DFT results

With hybrid DFT (HSE06), we obtain for phosphorus substituting for oxygen in beta-Ga$_2$O$_3$ (C2/m) (charge 0, spin 1/2, on the O site with 3 Ga at a mean 1.91 Å, about Cs symmetry, nucleus: O with 4 Ga at 1.85 to 2.18 Å, 2.89 Å from the atom with the most spin) (remark: this charge is never the stable one) an integrated p spin density inside the atomic PAW sphere of 0.017 electrons.

Calculations on the gas-phase reaction ZnH(NEt2) → ZnH(NHEt) + C2H4 with r2SCAN-D4//PBE0-D3(BJ) (remark: not checked against measurements) yield a one-step activation enthalpy at 298 K of 261.2 kJ mol⁻¹.

Calculations on a Zn atom (neighbours O at 1.94, 2.01, 2.05 and 2.06 Å; nearest metal Zn at 2.99 Å) in amorphous In-Ga-Zn oxide (In:Ga:Zn = 1:2:1) (defect-free, quenched sample 2) with r2SCAN ΔSCF (remark: not checked against measurements; a learned potential made the glass) yield an E$_B$(Zn 2p) − ⟨E$_B$(Zn 2p, defect-free film)⟩ of 0.21 eV.

With ωB97M-V//ωB97X-D3(BJ), we obtain for the gas-phase dissociation SnCl3(NEtMe)⁺ → SnCl3 + NEtMe⁺ (rearranged) (remark: not checked against measurements; the ion is at best metastable) a dissociation energy D_0 of -0.51 eV.

Calculations on gaseous SiCl2(NCMe) (name: (acetonitrile)dichlorosilicon) with ωB97X-D3(BJ) yield a distance from the silicon centre to a ligand chlorine atom of 2.124 Å, a Si–N distance of 2.056 Å, a Cl–Si–Cl angle of 100 degrees and a Cl–Si–N angle of 90 degrees.

With transition-state theory on r2SCAN+rVV10, we obtain for one HF molecule in amorphous SiO2 (at one cell's bottleneck, in a ring of 10 Si and 10 O atoms, centred 2.34 Å from the nearest atom of the undisturbed glass, closest contact H to O 1.68 Å) (remark: not checked against measurements; a learned potential made the glass; uncertain by an order of magnitude or more; a real film may be far more permeable) a log10 of that cell's dilute-gas permeability in mol/(m s Pa) at 200 °C of -15.2, a log10 of that cell's dilute-gas permeability in mol/(m s Pa) at 400 °C of -15.1 and a log10 of that cell's dilute-gas permeability in mol/(m s Pa) at 900 °C of -14.9.

With RPBE on r2SCAN geometries, we obtain for diffusion of interstitial tungsten in NiSi (Pnma) (c > a > b) (remark: not checked against measurements) an energy barrier for migration parallel to [010] of 2.93 eV, an activation energy for migration within the (001) plane of 2.94 eV, an upper limit on the migration energy for diffusion in all three dimensions of 3.23 eV, an E$_{sol}$ of W at the highest saddle point (μ_W = E$_{bulk}$) of 5.29 eV, a true interstitial energy above the ground-state configuration on a host lattice site of 2.28 eV and a diffusion barrier between interstitial sites, excluding paths that rest on a host atom's site of 0.86 eV.

With DFT (r2SCAN), we obtain for a Zn atom (bonded to 4 O; 3.41 Å from the defect) at interstitial H (charge +1; as a hydroxyl; nearest metals Ga at 2.3 Å, Zn at 2.4 Å, Zn at 2.6 Å, In at 2.8 Å and In at 2.8 Å) in amorphous InGaZnO4 (remark: such values missed their lab check; a learned potential made the glass; includes a lasting rearrangement of the glass) a ⁶⁷Zn NQCC (C_Q) of -14.3 MHz and an electric-field-gradient (EFG) asymmetry η of 0.33.